First-principles data

We ran DFT (r2SCAN) on Dy5Mo(BO3)6 [P-3, #147] (remark: 4f moments left out) and found that its total magnetic moment per atom is 0.00 μ_B/atom.

We ran DFT (r2SCAN) on NaBaZrSbO6 [R-3, #148] and found that its total magnetic moment per atom is 0.00 μ_B/atom.

When Nb2GeB2 [Pmmn, #59] is calculated with DFT (r2SCAN), the total magnetic moment per atom is 0.00 μ_B/atom.

When Hf4Ta2InPbB8 [P3m1, #156] is calculated with DFT (r2SCAN), the total magnetic moment per atom is 0.00 μ_B/atom.

When ScInS2 [R-3m] is calculated with DFT (r2SCAN), the total magnetic moment per atom is 0.00 μ_B/atom.

We ran DFT (r2SCAN) on Mg2TiSn2Se8 [P212121] and found that its total magnetic moment per atom is 0.00 μ_B/atom.

When LiScTe2 [R-3m] is calculated with DFT (r2SCAN), the total magnetic moment per atom is 0.00 μ_B/atom.

We ran r2SCAN+rVV10 on Ta3Se [P4/nmm, #129] and found that its total magnetic moment per atom is 0.00 μ_B/atom.

We ran HSE06+D3 on Y2NiBi2 [R3m, #160] and found that its total magnetic moment per atom is 0.00 μ_B/atom.

When CdGaAlGeP4 [I-4, #82] is calculated with DFT (r2SCAN), the total magnetic moment per atom is 0.00 μ_B/atom.

When CuZn2GaTe4 [I-42m, #121] is calculated with HSE06+D3, the total magnetic moment per atom is 0.00 μ_B/atom.

We ran DFT (r2SCAN) on LaSi2N3Cl2 [R32] and found that its total magnetic moment per atom is 0.00 μ_B/atom.

When CoTa2F12·2H2O [P-1] is calculated with r2SCAN+rVV10 (remark: the magnetic order is undecided), the total magnetic moment per atom is 0.14 μ_B/atom.

We ran r2SCAN+rVV10 on MgAlAsTe [Pca21] and found that its total magnetic moment per atom is 0.00 μ_B/atom.

When AgGa11O12F12 [C2, #5] is calculated with r2SCAN+rVV10, the total magnetic moment per atom is 0.00 μ_B/atom.

We ran DFT (r2SCAN) on Pd2CuB [Cmcm] and found that its total magnetic moment per atom is 0.00 μ_B/atom.

When Rb6K2Na3InAl4F24 [Cm] is calculated with DFT (r2SCAN), the total magnetic moment per atom is 0.00 μ_B/atom.

We ran DFT (r2SCAN) on CuAu2TaS4 [P-42m, #111] and found that its total magnetic moment per atom is 0.00 μ_B/atom.

When Ti13Pt19N6 [Pm-3m, #221] is calculated with DFT (r2SCAN), the total magnetic moment per atom is 0.00 μ_B/atom.

When K2MgSiS4 [P4/nbm, #125] is calculated with r2SCAN+rVV10, the total magnetic moment per atom is 0.00 μ_B/atom.

When LiLuHf4Zr15O39 [P1] is calculated with DFT (r2SCAN), the total magnetic moment per atom is 0.00 μ_B/atom.

When KYCd2S4 [R3m, #160] is calculated with r2SCAN+rVV10, the total magnetic moment per atom is 0.00 μ_B/atom.

We ran rev-vdW-DF2 on Tl2Pb2S3 [R-3m] and found that its total magnetic moment per atom is 0.00 μ_B/atom.

When K2Os2O9 [P21, #4] is calculated with DFT (r2SCAN), the total magnetic moment per atom is 0.00 μ_B/atom.

We ran DFT (r2SCAN) on Ti2TaAu2N2 [P63/mmc, #194] and found that its total magnetic moment per atom is 0.00 μ_B/atom.

We ran DFT (r2SCAN) on Ag14Hg7RuSi6O28 [C2, #5] (remark: the magnetic order is undecided) and found that its total magnetic moment per atom is 0.02 μ_B/atom.

We ran DFT (PBEsol) on BaPd [P63/mmc, #194] and found that its total magnetic moment per atom is 0.00 μ_B/atom.

When Ca5Mg4V6O24 [C2, #5] is calculated with hybrid DFT (HSE06), the total magnetic moment per atom is 0.00 μ_B/atom.

When CaAs [P-62m, #189] is calculated with DFT (r2SCAN), the total magnetic moment per atom is 0.00 μ_B/atom.

We ran DFT (r2SCAN) on Pr2TiN3 [C2/c, #15] (remark: 4f moments left out) and found that its total magnetic moment per atom is 0.00 μ_B/atom.

When GdSn22SbO48 [Cm] is calculated with DFT (r2SCAN) (remark: the magnetic order is undecided), the total magnetic moment per atom is 0.10 μ_B/atom.

When LiBa7Ir8F48 [P1, #1] is calculated with DFT (r2SCAN) (remark: the magnetic order is undecided), the total magnetic moment per atom is 0.14 μ_B/atom.